- the aqueous cleavage of the Si-C bond of SiF3-CH3 (a cluster model of a low-k organosilicate) by water, 3 further explicit waters, in pure water, associative path: PBE0-D3(BJ)/SMD//B3LYP-D4 (remark: this method missed its lab check) Gibbs energy of the reactant complex relative to the separated reactants (25 °C) 23.1 kJ/mol, Gibbs energy of the first transition state relative to the separated reactants (Si-O forms, 25 °C) 35.6 kJ/mol, Gibbs energy of the intermediate relative to the separated reactants (adduct, 25 °C) 32.0 kJ/mol, Gibbs energy of the second transition state relative to the separated reactants (Si-C breaks and 2 H transfers, 25 °C) 147.9 kJ/mol, Gibbs energy of the product complex relative to the separated reactants (25 °C) -50.4 kJ/mol
- BHCl* → BH* + Cl* on Ir(111): harmonic transition-state theory on r2SCAN+rVV10//rev-vdW-DF2 (remark: the same calculation in rev-vdW-DF2 missed its lab check on barriers) log10 of the forward rate constant in s⁻¹ (200 °C) 12.2, log10 of the forward rate constant in s⁻¹ (300 °C) 12.4, log10 of the forward rate constant in s⁻¹ (400 °C) 12.5, log10 of the backward rate constant in s⁻¹ (300 °C, per site at unit coverages) 5.9
- HfSiO4 in I41/amd, vacancy of O next to a vacancy of Si, charge -3, spin 1/2, about Cs symmetry, nucleus: Hf with 7 O at 1.98 to 2.37 Å, 3.64 Å from the atom with the most spin: DD-PBE0 on HSE06 geometries (remark: hardly checked against measurements for such a metal; the orbital term is left out, and may be large; the isotropic part lacks core polarization) isotropic ¹⁷⁷Hf hyperfine coupling a 95.3 MHz, axial ¹⁷⁷Hf hyperfine coupling b (A∥ = a + 2b) 7.41 MHz
- Cl/Si(001)-(2×1) with ε∥ = −3.0%, reaction SiH4(g) + Cl* → H* + SiH3Cl(g) (exchange with a surface group; the two bonds swap partners) at a surface Si atom, 2.22 nm² supercell: rev-vdW-DF2//r2SCAN+rVV10 (remark: not checked against measurements; includes a rearrangement after desorption) desorption energy of the gaseous product -0.33 eV
- a-Si3N4 slab terminated by NH2 (4.3 nm⁻²) and NH (4.3 nm⁻²), reaction Ru(tmm)(CO)3 → Ru(tmm)(CO)2* + CO (Ru(tmm)(CO)3 = tricarbonyl(trimethylenemethane)ruthenium) at a full inhibitor layer of butylamine (bound by BuNH2 → C4H11N*; 1.7 per nm²), less one molecule per cell,, surface cell area 1.16 nm²: rev-vdW-DF2//r2SCAN+rVV10 (remark: not checked against measurements; a lower path may exist; an unconfirmed saddle; its edge-sharing tetrahedra may be unusually reactive; one patch of a glass that a learned potential made; other bonds change too; the slab has a lower form; the top may be a constrained point on the way into the layer) transition-state energy (relative to the separated reactants) 0.95 eV, activation barrier (from the adsorbed state) 1.58 eV, shift of the transition-state energy by the inhibitor (inhibited less uninhibited surface, each at its best site) -0.03 eV
- pristine RuAl(110), surface Ru atom (bonded to 6 Al and 4 Ru, and to O of the adsorbate; level with the adsorbate-free surface's top heavy atom) beside intact adsorbed CF3COOH, areal coverage of 1.00 per square nanometer: r2SCAN ΔSCF on r2SCAN+rVV10 geometries (remark: its lab check passed, but had no case like this; its calibration, in a metal, may not carry over) core-level Ru 3d5/2 binding energy (from the Fermi level, calibrated to one measured line) 278.65 eV
- homogeneous gas-phase silylation step Ga(CH3)3 + SiH2Cl2 → Ga(SiHCl2)(CH3)2 + CH4: PBE0-D3(BJ)//ωB97X-D3(BJ) (remark: not checked against measurements) activation enthalpy at 298 K (from separated reactants, singlet path) 112.9 kJ/mol
- porous OSG (SiCOH) with CH3/Si = 2/3 (Si27C18O45H54 cell), one Cl2 molecule, diffusion bottleneck in a single cell, its center 2.71 Å from the closest atom of the guest-free glass, closest contact d(Cl–H) = 2.78 Å: transition-state theory on r2SCAN+rVV10 (remark: not checked against measurements; the glass is a bond-switching model; may hold only below about 10^4 Pa; for the intact gas, which may also react with the glass; what the saddle joins is unconfirmed; the barrier is only a lower bound for its path; uncertain by an order of magnitude or more; a real film may be far more permeable) log10 of the permeability in mol/(m s Pa) (that cell's, dilute gas, 25 °C) -10.5
- the gas-phase reaction SiH3(CH2SiMe3) → SiH2 + SiMe4: transition-state theory on ωB97M(2)//PBE0-D3(BJ) (remark: not checked against measurements) log10 of the high-pressure rate constant in s⁻¹ (200 °C) -19.6, log10 of the high-pressure rate constant in s⁻¹ (300 °C) -13.8, log10 of the high-pressure rate constant in s⁻¹ (400 °C) -9.8
- clean (001) surface of C54-type TiSi2, reaction hexyne → C6H9* + H* (by C-H scission; hexyne = 3-hexyne), at a gas pressure of 10 Pa, in a 1.57 nm² simulation cell: transition-state theory on optB88-vdW//r2SCAN+rVV10 (remark: r2SCAN+rVV10 missed its lab check on sticking probabilities; assumes that the H is carried off; the adsorbed molecule has a nearly broken bond; the slab has a lower form) log10 of the net rate per site in s⁻¹, ignoring competing reactions (150 °C) 4.4, log10 of the net rate per site in s⁻¹, ignoring competing reactions (250 °C) 4.4, log10 of the net rate per site in s⁻¹, ignoring competing reactions (350 °C) 4.4, log10 of the net rate per site in s⁻¹, ignoring competing reactions (450 °C) 4.3
- Ge in place of one Si atom 4.5 Å below the Si-terminated hexagonal MoSi2(10-11) surface: BEEF-vdW on rescaled rev-vdW-DF2 geometries (remark: the same calculation in rev-vdW-DF2 missed its lab check on pure metals) substitution energy (Ge taken from solid Ge, Si returned to solid Si) 0.75 eV
- amorphous InGaZnO4 with 6.9 OH per nm², surface Ga atom (bonded to 4 O, and to N of the adsorbate; 2.3 Å below the adsorbate-free surface's top heavy atom) beside intact adsorbed aniline, coverage 0.86 per nm²: PBEsol ΔSCF on r2SCAN+rVV10 geometries (remark: its lab check passed, but had no case like this; one small patch, and a learned potential made the glass; the surface is metastable, as it has a lower form) core-level Ga 2p3/2 binding-energy shift (relative to the substrate's own line) 0.46 eV
- supported Cu_2 cluster on a (2×1)-reconstructed Si0.5Ge0.5(100) slab with fully H-capped dimers (one H on each of the two atoms), non-reacted adsorption configuration: r2SCAN+rVV10 (remark: this method missed its lab check; an atom lies within the surface; rests on an intact structure that is metastable against reacting with the surface) energy of the heaped or upright form less the flat-lying form 0.37 eV
- (101)-oriented α-cristobalite SiO2 with 4.9 single surface silanol groups per square nanometer, etch step (*O)3Si(CF3) + HCl(g) → (*O)3SiCl + CHF3(g) (HCl replacing CF3), cell area 1.63 nm²: transition-state theory on HSE06-D3(BJ)//r2SCAN+rVV10 with a CCSD(T) cluster correction (remark: r2SCAN+rVV10 missed its lab check on barriers) log10 of the rate of crossing the barrier in s⁻¹ (from the gas at 1 Torr, per free site, 25 °C) -42.5, log10 of the rate of crossing the barrier in s⁻¹ (from the gas at 1 Torr, per free site, 250 °C) -23.0, log10 of the rate of crossing the barrier in s⁻¹ (from the gas at 1 Torr, per free site, 600 °C) -12.5, log10 of the rate constant of crossing the barrier in s⁻¹ (from the adsorbed state, 25 °C) -37.0, log10 of the rate constant of crossing the barrier in s⁻¹ (from the adsorbed state, 250 °C) -15.8, log10 of the rate constant of crossing the barrier in s⁻¹ (from the adsorbed state, 600 °C) -4.5
- amorphous Al2O3 with 7.2 OH per 100 Å² of surface, MoCl5 adsorbed on a full inhibitor layer of (dimethylamino)trimethylsilane (bound by SiMe3(NMe2) + H* → SiC3H9* + C2H7N; 2.7 per nm²), less one molecule per cell,, at a gas pressure of 10 Pa, in a 1.11 nm² simulation cell: transition-state theory on r2SCAN+rVV10 (remark: not checked against measurements; one patch of a glass that a learned potential made; the slab has a lower form; with estimated vibrations) log10 of the equilibrium fractional coverage by the intact molecule, ignoring reactions (400 °C) -2.2
- Ag in Fm-3m, No. 225, Ir replacing Ag at the peak of the γ-surface path for a 1/6[11-2] displacement on (111): r2SCAN Bader charge of Ir (on the site nearest the fault plane) -0.46 e, distance from Ir to its nearest atom (on the site nearest the fault plane) 2.799 Å, Bader charge of Ir (far from the fault) -0.46 e, distance from Ir to its nearest atom (far from the fault) 2.865 Å, relaxation volume (far from the fault) -4.6 Å³